{"formula": "PZT 50/50", "sg": "R3m", "case": "interstitial Ta", "xc": "r2SCAN", "remark": "this charge state isn't settled", "shortest Ta–O separation, defect charge -1 [Å]": 2.12}
{"formula": "gas-phase reaction Mg(tBu)Cl → MgCl + tBu", "xc": "PBE0-D3(BJ)", "remark": "not checked against measurements", "bond-breaking enthalpy at 298 K [kJ/mol]": 180.7, "ΔS_rxn at 298 K and 1 bar [J/(mol K)]": 172}
{"formula": "atomic H adsorbed on fluorinated MgO(111), with 13.1 bridging F per nm²", "case": "coverage of 1.09 nm⁻²", "xc": "r²SCAN+rVV10", "surface deformation energy [eV]": 0.00, "interaction term of the adsorption energy, with adsorbate and surface in their deformed geometries [eV]": -0.05, "nonlocal dispersion contribution to the adsorption energy [eV]": -0.03, "adsorption-induced change in zero-point energy [eV]": 0.02, "highest harmonic ν̃ of the adsorbate [cm⁻¹]": 208}
{"formula": "gaseous GeMeF2⁺", "case": "singlet, cation of: difluoro(methyl)germanium", "xc": "ωB97X-D3(BJ)", "Ge–C separation [Å]": 1.901, "Ge–F distance (center to ligand) [Å]": 1.671, "θ_min(C–Ge–F) [°]": 125, "θ_max(C–Ge–F) [°]": 126, "F–Ge–F valence angle [°]": 109}
{"formula": "m-hafnium oxide", "case": "Pd substitutional on Hf, N↑ − N↓ equivalent to 1 μB at q = -3 and 0 μB at q = -4", "xc": "DD-r²SCAN", "remark": "it has rearranged away from the named sites; a lower electronic state was found; one vibration describes it poorly; such barriers missed their lab check, and real ones can be far lower", "classical e⁻ capture barrier (CCD curve crossing, q_initial = -3) [eV]": 0.49, "ΔE_b for e⁻ capture (Marcus), initial charge state -3 [eV]": 0.09}
{"formula": "process PCl(g) + e⁻ → P⁺(g) + Cl(g) + 2e⁻", "xc": "ωB97M-V//ωB97X-D3(BJ)", "remark": "not checked against measurements", "minimum energy thermochemically required for the reaction at 0 K [eV]": 13.69}
{"formula": "polar orthorhombic (Pca21) HfO2 with Ti on 12.5% of the cation sites", "case": "(111) growth plane, -2% biaxial strain, disorder represented by a single quasi-random Hf28Ti4O64 supercell", "xc": "LDA", "remark": "not checked against measurements", "a [Å]": 5.110, "b-axis lattice parameter [Å]": 4.901, "lattice parameter c [Å]": 4.934}
{"formula": "bismuth adatom on free-standing single-layer phosphorene", "xc": "dielectric-dependent range-separated hybrid r²SCAN", "q at E_F = E_VBM + E_g/2 [e]": 0.00, "largest stable q (signed) [e]": 1, "minimum stable defect charge q_min [e]": -1}
{"formula": "Mo3 adsorbed on single-layer 1T-PtSe2", "case": "adsorbed without reacting with the surface", "xc": "r²SCAN+rVV10", "remark": "this method missed its lab check; rests on an intact structure that is metastable against reacting with the surface; a lower structure may have been missed; the flat form isn't level", "energy of the heaped or upright form less the flat-lying form [eV]": 0.61}
{"formula": "bare Cu(110)", "case": "surface Cu atom (bonded to 7 Cu; level with the surface's top heavy atom; one of 12 alike)", "xc": "r²SCAN on r²SCAN+rVV10 geometries", "Bader atomic charge q(Cu) in the electronic ground state [e]": -0.01, "QTAIM charge of Cu in the presence of the core hole, including the hole's charge [e]": 0.42}
{"formula": "a-SiO2 slab with 4.1 surface OH per nm²", "case": "reaction [C6H4N3]* + RuO4 → [C6H4N3]O2RuO2* at a full inhibitor layer of benzotriazole (bound by benzotriazole + OH* → C6H4N3* + H2O; 2.1 per nm²), less one molecule per cell,, 1.45 nm² supercell, gas pressure 10 Pa", "xc": "transition-state theory on rev-vdW-DF2//r²SCAN+rVV10", "remark": "not checked against measurements; a higher saddle may lie on the way; an unconfirmed saddle; one patch of a glass that a learned potential made; the reference layer relaxed to a lower form; the slab has a lower form; with estimated vibrations", "Arrhenius activation energy E_a with the adsorbed state as initial state, T = 250 °C [eV]": 0.65, "log k (base 10, k in s⁻¹) for the surface reaction from the adsorbed state at 250 °C": 5.8, "log10 of the reverse rate constant in s⁻¹ at 250 °C": 4.1, "log10 of the forward turnover frequency in s⁻¹ at 250 °C, neglecting the reverse reaction": -2.7}
{"formula": "gas-phase dissociation TeMe2 → TeMe + CH3", "xc": "r²SCAN-D4//ωB97X-D3(BJ)", "remark": "not checked against measurements", "bond dissociation energy at 0 K [eV]": 2.02}
{"formula": "GaAs", "sg": "F-43m", "case": "As vacancy at the Ga core of the 90° Shockley partial, Burgers vector 1/6⟨112⟩, line along ⟨110⟩, glide plane (111), core structure: glide set, with the double-period reconstruction, one defect per 16.0 Å of line", "xc": "HSE06 on r²SCAN geometries", "remark": "not checked against measurements; includes the potential of a charged line, which depends on the cell", "+1/-1 charge-state transition energy at the dislocation core, referenced to the bulk valence band edge [eV]": 1.00}
{"formula": "amorphous TiO2 with 4.1 OH per nm²", "case": "reaction MoCl5 → MoCl4* + Cl* at a full inhibitor layer of (dimethylamino)trimethylsilane (bound by SiMe3(NMe2) + H* → SiC3H9* + C2H7N; 3.4 per nm²), 1.46 nm² cell", "xc": "optB88-vdW//r²SCAN+rVV10", "remark": "not checked against measurements; one patch of a glass that a learned potential made", "ΔE_rxn (separated reactants → adsorbed products) [eV]": -0.72}
{"formula": "GaN", "sg": "P63mc", "case": "Al on Ga's site at the perfect basal screw dislocation, Burgers vector 1/3⟨11-20⟩, line along ⟨11-20⟩, core structure: shuffle set, in the middle of a six-membered ring, one defect per 12.7 Å of line", "xc": "r2SCAN", "shortest interatomic distance to Al at the core in charge state 0 [Å]": 1.87, "Löwdin atomic charge of Al at the dislocation core (defect charge state 0) [e]": 1.10, "distance of the lowest-energy site from the dislocation core centre, charge state 0 [Å]": 4.0, "excess Voronoi volume of its most stable site in the clean dislocation core, for charge state 0 [%]": 0.1}
{"formula": "AlN(10-10), with one OH on each top Al and one H on each top N, after adsorbing 1.1 HCl per nm²", "case": "0.93 nm² supercell", "xc": "r²SCAN+rVV10", "remark": "the starting surface has a lower form", "number of cleaved back bonds in the supercell": 0.0}
{"formula": "zirconium cobalt silicide ZrCo2Si2", "sg": "I4/mmm", "case": "r²SCAN geometry", "xc": "r²SCAN + Boltzmann transport with a constant relaxation time", "remark": "this method missed its lab check on Hall coefficients for a constant mean free path", "normal Hall coefficient at 295 K (low field along a, negative for n-type conduction) [×10⁻¹⁰ m³/C]": 1.39, "ordinary Hall resistivity per unit field ρ_H/B at 295 K for weak B along c (negative for electron-like conduction) [×10⁻¹⁰ m³/C]": 1.61, "orientationally averaged weak-field ordinary Hall coefficient at 295 K [×10⁻¹⁰ m³/C]": 1.47}
{"formula": "SiH(NMe2)3 adsorbed on fluorinated α-Al2O3(0001), with 15.3 bridging F per nm²", "case": "adsorbed without dissociation, 0.73/nm²", "xc": "ωB97M-V//r²SCAN+rVV10", "remark": "not checked against measurements", "adsorption energy (negative if bound) [eV]": -0.54}
{"formula": "gas-phase dissociation c-C2H4O → C2H3O (SMILES [CH]1CO1) + H", "case": "parent molecule: ethylene oxide", "xc": "r²SCAN-D4//ωB97X-D3(BJ)", "remark": "not checked against measurements", "bond dissociation energy at 0 K [eV]": 4.20}
{"formula": "O atom loss from gaseous TeO3 to form TeO2", "xc": "CCSD(T)//ωB97X-D3(BJ)", "remark": "not checked against measurements", "bond dissociation energy at 0 K [eV]": 1.91}
{"formula": "OSG network (SiCOH) of composition Si30C10O55H30 with a third as many CH3 groups as silicon atoms", "case": "reaction Si-O + HF → Si-F + H-O of one molecule with one Si-O bond, lowest among the bonds of this kind examined", "xc": "r²SCAN on r²SCAN+rVV10 geometries", "remark": "barely checked against measurements; the glass is a bond-switching model; probably about 0.2 eV too low, to judge by coupled cluster on molecules", "E(TS) − E(free molecule) − E(empty glass) [eV]": 0.64}
{"formula": "gas-phase reaction InMe2(OiPr) + H2O → InMe(OH)(OiPr) + CH4", "xc": "transition-state theory on PBE0-D3(BJ)", "remark": "not checked against measurements; the barrier from the reactants' complex may be much higher", "decadic logarithm of the rate per molecule (s⁻¹) at T = 200 °C with 100 Pa of the co-reactant": -3.9, "decadic logarithm of the rate per molecule (s⁻¹) at T = 300 °C with 100 Pa of the co-reactant": -2.8, "decadic logarithm of the rate per molecule (s⁻¹) at T = 400 °C with 100 Pa of the co-reactant": -2.1}
{"formula": "zirconium osmium silicide ZrOsSi", "sg": "Pnma", "case": "at the r2SCAN equilibrium geometry, lattice constants ordered b < a < c", "xc": "LAK", "remark": "its Fermi surface is small, so slight doping could change this greatly; it has a gap, or nearly one, in some functional, so may be no metal", "Sharvin conductance per unit area through the (001) plane [×10¹⁵ S/m²]": 0.0336, "Sharvin conductance per unit area through the (100) plane [×10¹⁵ S/m²]": 0.0253, "Sharvin conductance per unit area through the (010) plane [×10¹⁵ S/m²]": 0.0250, "Sharvin conductance per unit area through the (110) plane [×10¹⁵ S/m²]": 0.0249, "Sharvin conductance per unit area through the (101) plane [×10¹⁵ S/m²]": 0.0318, "Sharvin conductance per unit area through the (011) plane [×10¹⁵ S/m²]": 0.0297}
{"formula": "Cl abstraction from CuCl* by Al(CH3CH(CH2)CH3)2* to produce Cu* and Al(CH3CH(CH2)CH3)2Cl* on the Al-terminated θ-CuAl2(001) slab", "xc": "harmonic transition-state theory on r²SCAN+rVV10//rev-vdW-DF2", "remark": "the same calculation in rev-vdW-DF2 missed its lab check on barriers; the saddle has no imaginary mode on a rigid slab; the surface itself rearranges", "log10 of the site-normalized forward rate constant in s⁻¹ at unit coverages, 200 °C": 8.0, "log10 of the site-normalized forward rate constant in s⁻¹ at unit coverages, 300 °C": 8.6, "log10 of the site-normalized forward rate constant in s⁻¹ at unit coverages, 400 °C": 9.1}